Calculated properties

r2SCAN meta-GGA gives CoAg3 [Pm-3m] (remark: not the ground state; doubtful: it includes the strain energy of another functional's geometry) a formation energy from the elements of 0.44 eV/atom.

DFT-LDA gives rhombohedral Ga2SeS [R3m, no. 160] a formation energy from the elements of -0.66 eV/atom.

PW91 predicts that orthorhombic LiMgVO4 [Cmcm, no. 63] (remark: doubtful: it includes the strain energy of another functional's geometry) has a formation energy from the elements of -2.55 eV/atom.

MACE-MPA-0 (machine-learned potential) gives cubic Eu4SeS3 [Pm-3m, no. 221] a formation energy from the elements of -2.12 eV/atom.

PET-OMat-S (machine-learned potential) predicts that monoclinic Mo4S3Se5 [Pm, no. 6] (remark: doubtful: it includes the strain energy of another functional's geometry) has a formation energy from the elements of -0.75 eV/atom.

PET-OMAD-S (machine-learned potential) gives orthorhombic Sn2Si3Ge5 [Imm2, no. 44] a formation energy from the elements of 0.05 eV/atom.

r2SCAN meta-GGA predicts that a sheet of monoclinic HfZrSe2Te2 [P2/m, no. 10] (1L nanosheet) (remark: doubtful: it includes the strain energy of another functional's geometry) has a formation energy from the elements of -1.27 eV/atom.

r2SCAN meta-GGA predicts that hexagonal Ag6GaSn [P-6m2, no. 187] has a formation energy from the elements of 0.03 eV/atom.